formula; symmetry; case; theory; remark; result
orthorhombic Sb2Se3; Pnma; K replacing Sb, Wyckoff 4c, CN = 6 (Se), d_avg = 2.95 Å; r2SCAN+rVV10 with HSE06 band edges; -; "(0/2-) charge transition level above the VBM 0.36 eV; (0/2-) charge transition level below the CBM 1.05 eV"
Hf on W's site beside O on Se's site in free-standing monolayer 2H-WSe2; -; -; HSE06 hybrid DFT; "depends on the cell's size; such values missed their lab check"; "(1+/0) charge transition level above the VBM -0.15 eV; (1+/0) charge transition level below the CBM 2.22 eV; (+1/0) transition level referenced to vacuum -5.62 eV"